tungsten mononitride in Pm-3m, #221, migration of the potassium interstitial; r2SCAN; Bader charge of K in the lowest-energy configuration 0.52 e; local magnetic moment on K in the most stable configuration 0 μ_B; ΔV_rel (ground state) 11.0 Å³; minimum K-N distance in the ground state 2.24 angstrom
K atom dissolved interstitially in amorphous Mo2C, inserted into the largest voids, then relaxed, average over sites; r2SCAN (remark: a learned potential made the glass); atoms-in-molecules (AIM) charge on K in its relaxed site 0.57 e; V_Bader(K) at the energy minimum 13.3 Å³; K magnetic moment at the energy minimum 0 μ_B; shortest K–X distance (X = any atom), relaxed geometry 2.48 angstrom